Calculated properties

formula & symmetry & system & theory & remark & result \\
\hline
a single In adatom on monolayer MoSe2 & - & unreacted with the surface & r2SCAN+rVV10 & this method missed its lab check & binding energy against the free atom (positive if bound) 1.22 eV \\
4H-silicon carbide & - & S substitutional on C neighboring a B substitutional on C, most favourable atomic arrangement for each defect charge & HSE06 hybrid DFT & its two charges lie on unlike sites or axes; not checked against measurements & transition level above valence band (+1/0) 2.86 eV; pressure coefficient of the transition level's height above the valence band (+1/0) 5 meV/GPa; pressure coefficient of the transition level's depth below the conduction band (+1/0) -2 meV/GPa \\
wurtzite CdS, space group P6₃mc (No. 186), doped with In at 2.78% of the Cd sites (5.5×10^20 cm^-3) & - & neutral dopant repeated periodically, cell clamped at the dopant-free r2SCAN+rVV10 lattice, SO coupling ignored & HSE06 on r2SCAN geometries & not checked against measurements & number of free electrons per dopant 1; calculated band gap of the undoped host 2.215 eV \\
wurtzite gallium nitride & P6₃mc & Mg substitutional on Ga neighboring a Ca substitutional on Ga, charge 0, spin 1, about C1 symmetry, nucleus: Ga with 4 N at 1.92 to 1.95 Å, 1.93 Å from the atom with the most spin & DD-PBE0 on HSE06 geometries & the isotropic part lacks core polarization & isotropic ⁶⁹Ga hyperfine coupling a -48.9 MHz; axial ⁶⁹Ga hyperfine coupling b (A∥ = a + 2b) 0.73 MHz \\
tungsten diselenide (WSe₂) & - & tungsten recoil atom, 2H, atom with 6 Se neighbours, 150-atom supercell, 0 K, lattice constants from r2SCAN+rVV10, PKA direction ≈3° from [10-10], 65° from the direction to a bonded neighbour, path passing 1.5 Å from the W atom 2.9 Å along it & r2SCAN molecular dynamics & not checked against measurements & energy stored in the relaxed damage (after a recoil of 29.7 eV) 9.06 eV \\
Au adatom at a close-packed Ta(110) step & - & - & transition-state theory on PBEsol & the same calculation in r2SCAN+rVV10 missed its lab check on barriers; the prefactor is assumed, and may be tenfold off & rate per path of descending the step by exchange (25 °C) 0.00028 s⁻¹; rate per path of descending the step by exchange (100 °C) 0.36 s⁻¹; rate per path of descending the step by exchange (250 °C) 1300 s⁻¹; rate per path of descending the step by exchange (400 °C) 120000 s⁻¹ \\
interstitial Cl in amorphous InGaZnO4 (cooled at 270 K/ps) & - & mean over sites & HISS & a learned potential made the glass; not checked against measurements; a lower hop is often missed; one hop doesn't show how mobile it is & lowest single-hop barrier (charge -1, Cl moves to another place) 1.06 eV \\
hydroxylated (101) face of α-cristobalite SiO₂ with 4.9 OH nm⁻² present as single silanols & - & band of the N-N stretch of NH bonded to Hf and N (mixed with the symmetric N-C stretch of CH3 bonded to N; rock of CH3 bonded to N; one mode per cell) at the reacting site after the step O-HfCl3* + Me2NNH2 → O-HfCl2(NHNMe2)* + HCl (earlier: HfCl4 binds at O-H and loses Cl as HCl), simulation cell of 1.6 nm² & rev-vdW-DF2 & such values missed their lab check in r2SCAN+rVV10; the product may have lower forms & harmonic wavenumber 996 cm-1 \\
gaseous GaMe2(nPr) & - & name: dimethyl(propyl)gallium & binary-encounter-Bethe (BEB) theory on G0W0 levels//ωB97X-D3(BJ) & this method missed its lab check & peak total electron-impact ionization cross section 18.9 Å² \\
carbon (C) & Fd-3m & S substitutional neighboring an Al substitutional, charge 0, spin 1/2, about Cs symmetry, nucleus: C with 4 C at 1.53 to 1.55 Å, 3.02 Å from the atom with the most spin, mean of 2 alike & r2SCAN on HSE06 geometries & - & net spin on the atom (in its Voronoi cell) 0.005 electrons \\
NH-terminated TiN(111) (1 ML of NH on the sites of the next N layer) & - & Ti atom (in I3Ti; bonded to 3 I, and to 3 N of the surface) of the adsorbed product of the step N-H* + TiI4 → N-TiI3* + HI, adsorbate coverage of 1.08 per nm² & RPBE ΔSCF on r2SCAN+rVV10 geometries & not checked against measurements; an idealized termination; the product may have lower forms; less sure for a transition metal in a compound & core-level Ti 2p3/2 binding-energy shift (relative to Ti bonded to 4 I in gaseous titanium tetraiodide, after adding the adsorbate-free surface's work function) -5.05 eV \\
HZO (HfZrO₄) & Pc & W substitutional on Hf neighboring a C substitutional on O, ordered alloy, lowest-energy configuration for each charge state & DD-r2SCAN & not checked against measurements & relaxation volume (charge -1, Fermi level at the valence band top) 4.1 Å³; relaxation volume (charge -1, Fermi level at the conduction band bottom) 1.9 Å³ \\
clean m-ZrO₂(-111) & - & surface Zr atom (bonded to 6 O, and to Cl of the adsorbate; 1.3 Å below the adsorbate-free surface's top heavy atom; one of 4 alike) beside the adsorbed product of the step TiCl3* → TiCl2* + Cl* (earlier: TiCl4 dissociates at its bond to Cl), adsorbate coverage of 0.75 per nm² & r2SCAN ΔSCF on r2SCAN+rVV10 geometries & its lab check passed, but had no case like this; its calibration, in a metal, may not carry over; the product may have lower forms; less sure for a transition metal in a compound & core-level Zr 3d5/2 binding energy (from the vacuum level of the adsorbate-free surface, calibrated to one measured line) 186.92 eV \\
2H-aluminum nitride & - & Ge substitutional on Al neighboring a Be substitutional on Al, charge 0, atom: Be with 4 N at 1.80 to 1.92 Å, part of the defect & HSE06 ΔSCF on r2SCAN geometries & such values missed their lab check, which had only other elements & core-level Be 1s binding-energy shift (relative to Be on Al's site at charge -1) 0.57 eV \\
β-Si₃N₄ (10-10) surface without adsorbates & - & surface Si atom (bonded to 3 N, and to N of the adsorbate; 0.4 Å above the adsorbate-free surface's top heavy atom; one of 2 alike) beside intact adsorbed Hf(NMe2)4, adsorbate coverage of 0.76 per nm² & r2SCAN ΔSCF on r2SCAN+rVV10 geometries & its lab check passed, but had no case like this; at best metastable, as a reacted form is lower; a bond of the surface opens & core-level Si 2p3/2 binding energy (from the vacuum level of the adsorbate-free surface, calibrated to one measured line) 107.96 eV; core-level Si 2p3/2 binding-energy shift (relative to the substrate's own line) 0.57 eV; initial-state part of the Si 2p3/2 shift (relative to the substrate's own line) 0.58 eV; final-state (screening) part of the Si 2p3/2 shift (relative to the substrate's own line) -0.01 eV \\
HfO2 & Pca21 & Sc on Hf's site next to Ta on Hf's site, charge -1, spin 1/2, about C1 symmetry, nucleus: O with 1 Ta at 2.04 Å and 2 Hf at 2.11 to 2.14 Å, 2.04 Å from the atom with the most spin & DD-PBE0 on HSE06 geometries & the electron may be partly the host's own & isotropic ¹⁷O hyperfine coupling a 3.59 MHz; axial ¹⁷O hyperfine coupling b (A∥ = a + 2b) -4.33 MHz; quadrupole coupling eQVzz/h of ¹⁷O 2.63 MHz; net spin on the atom (in its Voronoi cell) 0.045 electrons \\